Calculated properties

an antipolar o-HfO2 (010) film (Pbca, freestanding, 6 cation layers thick) (10.0 × 5.2 × 5.0 Å cell setting, +1.5% equibiaxial strain, adsorbate-free) was studied in r2SCAN+rVV10 (remark: not checked against measurements), where its cation Bader charge averaged over cation layer 1 on both sides (layer 1 = outermost) equals 2.57 e, its cation Bader charge averaged over cation layer 2 on both sides (layer 1 = outermost) equals 2.64 e and its cation Bader charge averaged over cation layer 3 on both sides (layer 1 = outermost) equals 2.66 e.

Within r2SCAN+rVV10, a free-standing (100) slab of monoclinic (P21/c) Hf0.5Zr0.5O2 with 6 cation layers (Hf and Zr ordered on alternate planes, bare slab biaxially strained by +1.5%) (remark: not checked against measurements) is found to have a cation Bader charge averaged over cation layer 1 on both sides (layer 1 = outermost) of 2.57 e, a cation Bader charge averaged over cation layer 2 on both sides (layer 1 = outermost) of 2.65 e and a cation Bader charge averaged over cation layer 3 on both sides (layer 1 = outermost) of 2.66 e.

Within r2SCAN+rVV10, a β-Ga2O3(010) slab in vacuum (5 cation layers, bulk space group C2/m) (12.2 x 3.0 x 5.8 Å reference cell for hkl, uncovered surfaces) (remark: not checked against measurements; it may have no barrier to the lower form; only metastable) is found to have an average cation Bader charge in cation layer 1 (counted from the surface with the higher vacuum level) of 1.88 e, an average cation Bader charge in cation layer 2 (counted from the surface with the higher vacuum level) of 1.91 e, an average cation Bader charge in cation layer 3 (counted from the surface with the higher vacuum level) of 1.94 e, an average cation Bader charge in cation layer 4 (counted from the surface with the higher vacuum level) of 1.94 e and an average cation Bader charge in cation layer 5 (counted from the surface with the higher vacuum level) of 1.85 e.

a free-standing (10-10) film of 6 cation layers cut from wurtzite (P63mc) GaN (in-plane lattice relaxed, with areas as cut, bare) was studied in r2SCAN+rVV10 (remark: not checked against measurements), where its cation Bader charge averaged over cation layer 1 on both sides (layer 1 = outermost) equals 1.57 e, its cation Bader charge averaged over cation layer 2 on both sides (layer 1 = outermost) equals 1.61 e and its cation Bader charge averaged over cation layer 3 on both sides (layer 1 = outermost) equals 1.62 e.

a free-standing (111) slab of monoclinic (P21/c) ZrO2 with 4 cation layers (pristine surface) was studied in r2SCAN+rVV10 (remark: not checked against measurements), where its cation Bader charge averaged over cation layer 1 on both sides (layer 1 = outermost) equals 2.63 e and its cation Bader charge averaged over cation layer 2 on both sides (layer 1 = outermost) equals 2.67 e.

an unsupported (0001) slab of corundum-type α-Al2O3 (space group R-3c) containing 6 cation layers (4.8 x 4.8 x 13.0 Å reference cell for hkl, uncovered surfaces) was studied in r2SCAN+rVV10 (remark: not checked against measurements), where its cation Bader charge averaged over cation layer 1 on both sides (layer 1 = outermost) equals 2.48 e, its cation Bader charge averaged over cation layer 2 on both sides (layer 1 = outermost) equals 2.52 e and its cation Bader charge averaged over cation layer 3 on both sides (layer 1 = outermost) equals 2.52 e.

a freestanding (100)-oriented film of SnO2 in the α-PbO2 structure (Pbcn, 6 cation layers thick) (Miller indices referred to a 4.7 × 5.7 × 5.2 Å cell, 2 HF adsorbed per 30 Å² surface cell on each side) was studied in r2SCAN+rVV10 (remark: not checked against measurements), where its cation Bader charge averaged over cation layer 1 on both sides (layer 1 = outermost) equals 2.64 e, its cation Bader charge averaged over cation layer 2 on both sides (layer 1 = outermost) equals 2.60 e and its cation Bader charge averaged over cation layer 3 on both sides (layer 1 = outermost) equals 2.59 e.

Within r2SCAN+rVV10, a free-standing (100) film of 8 cation layers cut from body-centred tetragonal (P42/mnm) AlN (5.3 x 5.3 x 3.1 Å reference cell for hkl, uncovered surfaces) (remark: not checked against measurements) is found to have a cation Bader charge averaged over cation layer 1 on both sides (layer 1 = outermost) of 2.39 e, a cation Bader charge averaged over cation layer 2 on both sides (layer 1 = outermost) of 2.42 e, a cation Bader charge averaged over cation layer 3 on both sides (layer 1 = outermost) of 2.42 e and a cation Bader charge averaged over cation layer 4 on both sides (layer 1 = outermost) of 2.42 e.

Within r2SCAN+rVV10, a freestanding anatase (I41/amd) TiO2 (101) slab with 6 cation layers (2×1 lateral cell, bare surfaces) (remark: not checked against measurements) is found to have a cation Bader charge averaged over cation layer 1 on both sides (layer 1 = outermost) of 2.30 e, a cation Bader charge averaged over cation layer 2 on both sides (layer 1 = outermost) of 2.35 e and a cation Bader charge averaged over cation layer 3 on both sides (layer 1 = outermost) of 2.36 e.

Within r2SCAN+rVV10, a free-standing (100) film of 8 cation layers cut from rutile (P42/mnm) GeO2 (bare) (remark: not checked against measurements) is found to have a cation Bader charge averaged over cation layer 1 on both sides (layer 1 = outermost) of 2.45 e, a cation Bader charge averaged over cation layer 2 on both sides (layer 1 = outermost) of 2.58 e, a cation Bader charge averaged over cation layer 3 on both sides (layer 1 = outermost) of 2.59 e and a cation Bader charge averaged over cation layer 4 on both sides (layer 1 = outermost) of 2.59 e.